First-principles data

1. Ir2ScTi (Cmmm, #65): GGA-PBEsol formation energy from the elements -0.89 eV atom⁻¹
2. MnP2 (P6/mmm, #191): r²SCAN (remark: not the ground state) mean atomic volume 14.9 A^3/atom
3. PtPbBiO6 (P312): MACE-MPA-0 (machine-learned potential) formation energy from the elements -0.96 eV atom⁻¹
4. BaYF5 (P4/mmm), -2.25% biaxial strain in the (001) plane, other dimensions held: r²SCAN+D3(BJ) lowest zone-center optical phonon frequency (negative if imaginary) 104.6 1/cm, average high-frequency dielectric constant 2.597, direction-averaged n(0) 1.611, extraordinary minus ordinary refractive index -0.021
5. cubic AsB, under biaxial strain of +2% in the (110) plane: GGA-PBEsol lowest zone-center optical phonon frequency (negative if imaginary) 655.6 1/cm, average κ_L at 300 K 1112 W/m·K, directionally averaged lattice thermal conductivity at 300 K without isotope scattering 1277 W/m·K; vs measured: unstrained AsB (zincblende, F-43m): thermal conductivity 1260 W/(m K) (single crystal, 298 K, isotopically pure 10B, highest of many spots, time-domain thermoreflectance)
6. CdLaLiSc (F-43m, #216): HSE calculated bandgap energy 0.00 eV
7. Mg4Mn4Sn3Ge (I4mm): GGA-PBEsol magnetic moment 0.72 Bohr magnetons per atom
8. AlHfIrSr (F-43m, #216): BLYP (remark: doubtful: it includes the strain energy of another functional's geometry) formation energy from the elements -0.23 eV atom⁻¹
9. Cu2HgSSe3Si (Cm, #8): WC lowest zone-center optical phonon frequency (negative if imaginary) 10.97 1/cm
10. Mo6NbTa (Amm2, #38): HSE calculated bandgap energy 0.00 eV
11. AgLiS6Ta2 (R3, #146): GGA-PBEsol formation energy from the elements -0.80 eV atom⁻¹
12. Au2CaP2Sr (Imm2, #44): MS-B86bl formation energy from the elements -0.91 eV atom⁻¹